Si(OEt)4 adsorbed on dried amorphous SiO2, with strained, exposed Si and 1.4 free OH per nm² (coverage 0.69 per nm², intact) was studied in rev-vdW-DF2//r²SCAN+rVV10 (remark: the same calculation in r2SCAN+rVV10 missed its lab check; one small patch, and a learned potential made the glass; the surface is metastable, as it has a lower form; at best metastable, as a reacted form is lower in r2SCAN+rVV10), where its adsorption energy (negative if bound) equals -1.73 eV.